Calculated properties

* adsorbate-free Cu2O(111), reaction Cu* + BF3(g) → [1 B in Cu's place, with 2 F adsorbed]* + CuF(g) at a top Cu atom (originally bonded to 1 O), 1.24 nm² surface cell: r2SCAN+rVV10 (remark: not checked against measurements; a state may be metastable; another spin state is close in energy; its electronic state is in doubt; the new atom lies far from the old one's site) reaction energy ΔE of the surface conversion 2.51 eV
* m-HfO2(-111), clean surface, reaction Hf* + TaF5(g) → [1 Ta in Hf's place, with 1 F adsorbed]* + HfF4(g) at a top Hf atom (originally bonded to 6 O), 1.31 nm² surface cell: ωB97M-V//r2SCAN+rVV10 (remark: not checked against measurements) reaction energy ΔE of the surface conversion -0.65 eV
* bare (010) face of beta-phase Ga2O3, reaction Ga* + SiCl4(g) → [1 Si in Ga's place, with 1 Cl adsorbed]* + GaCl3(g) at a top Ga atom (originally bonded to 3 O), 1.37 nm² surface cell: HSE06-D3(BJ)//r2SCAN+rVV10 (remark: not checked against measurements; the surface is metastable, as it has a lower form) reaction energy ΔE of the surface conversion -3.34 eV
* m-ZrO2(-111), clean surface, reaction Zr* + NbF5(g) → [1 Nb in Zr's place, with 1 F adsorbed]* + ZrF4(g) at a top Zr atom (originally bonded to 6 O), 1.33 nm² surface cell: rev-vdW-DF2//r2SCAN+rVV10 (remark: not checked against measurements) reaction energy ΔE of the surface conversion -0.73 eV
* bare bixbyite Y2O3(111), reaction Y* + SiF4(g) → [1 Si in Y's place, with 1 F adsorbed]* + YF3(g) at a top Y atom (originally bonded to 5 O), 1.94 nm² cell: rev-vdW-DF2//r2SCAN+rVV10 (remark: not checked against measurements) reaction energy ΔE of the surface conversion 0.37 eV
* bare anatase TiO2(101), reaction Ti* + TaCl5(g) → [1 Ta in Ti's place, with 1 Cl adsorbed]* + TiCl4(g) at a top Ti atom (originally bonded to 5 O), 1.55 nm² cell: rev-vdW-DF2//r2SCAN+rVV10 (remark: not checked against measurements) reaction energy ΔE of the surface conversion -1.02 eV
* clean a-Al2O3, reaction Al* + WF6(g) → [1 W in Al's place, with 3 F adsorbed]* + AlF3(g) at a top Al atom (originally bonded to 3 O), 1.11 nm² surface cell: rev-vdW-DF2//r2SCAN+rVV10 (remark: not checked against measurements; one patch of a glass that a learned potential made) reaction energy ΔE of the surface conversion -2.89 eV
* adsorbate-free MgO(100), reaction Mg* + Al(CH3)3(g) → [1 Al in Mg's place, with 1 CH3 adsorbed]* + Mg(CH3)2(g) at a top Mg atom (originally bonded to 5 O), 1.41 nm² surface cell: r2SCAN+rVV10 (remark: not checked against measurements) reaction energy ΔE of the surface conversion 1.16 eV
* bare MnO(100), reaction Mn* + BCl3(g) → [1 B in Mn's place, with 1 Cl adsorbed]* + MnCl2(g) at a top Mn atom (originally bonded to 5 O), 1.35 nm² cell: rev-vdW-DF2//r2SCAN+rVV10 (remark: not checked against measurements) reaction energy ΔE of the surface conversion -1.67 eV
* amorphous SiO2 with 1.4 free OH groups per square nanometre, reaction Si* + HfCl4(g) → [1 Hf in Si's place]* + SiCl4(g) at a top Si atom (originally bonded to 4 O), 1.45 nm² surface cell: RPBE//r2SCAN+rVV10 (remark: not checked against measurements; one patch of a glass that a learned potential made; the site is in a strained three-membered ring; the surface is metastable, as it has a lower form) reaction energy ΔE of the surface conversion 0.84 eV
* bare CaO(100), reaction Ca* + WF6(g) → [1 W in Ca's place, with 4 F adsorbed]* + CaF2(g) at a top Ca atom (originally bonded to 5 O), 1.37 nm² cell: ωB97M-V//r2SCAN+rVV10 (remark: not checked against measurements) reaction energy ΔE of the surface conversion -3.64 eV
* adsorbate-free Cr2O3(01-12), reaction Cr* + WF6(g) → [1 W in Cr's place, with 3 F adsorbed]* + CrF3(g) at a top Cr atom (originally bonded to 5 O), 1.32 nm² surface cell: RPBE//r2SCAN+rVV10 (remark: not checked against measurements) reaction energy ΔE of the surface conversion 0.32 eV
* clean (10-10) facet of wurtzite-structure ZnO, reaction Zn* + NbF5(g) → [1 Nb in Zn's place, with 3 F adsorbed]* + ZnF2(g) at a top Zn atom (originally bonded to 3 O), 1.34 nm² surface cell: HSE06-D3(BJ)//r2SCAN+rVV10 (remark: not checked against measurements) reaction energy ΔE of the surface conversion -0.46 eV
* In2O3 (bixbyite), (111) surface, no adsorbates, reaction In* + SiCl4(g) → [1 Si in In's place, with 1 Cl adsorbed]* + InCl3(g) at a top In atom (originally bonded to 5 O), 1.78 nm² surface cell: RPBE//r2SCAN+rVV10 (remark: not checked against measurements) reaction energy ΔE of the surface conversion -1.76 eV
* adsorbate-free CoO(100), reaction Co* + BBr3(g) → [1 B in Co's place, with 1 Br adsorbed]* + CoBr2(g) at a top Co atom (originally bonded to 5 O), 1.42 nm² surface cell: rev-vdW-DF2//r2SCAN+rVV10 (remark: not checked against measurements; its electronic state is in doubt) reaction energy ΔE of the surface conversion -2.18 eV
* adsorbate-free NiO(100), reaction Ni* + BBr3(g) → [1 B in Ni's place, with 1 Br adsorbed]* + NiBr2(g) at a top Ni atom (originally bonded to 5 O), 1.38 nm² surface cell: rev-vdW-DF2//r2SCAN+rVV10 (remark: not checked against measurements) reaction energy ΔE of the surface conversion -1.22 eV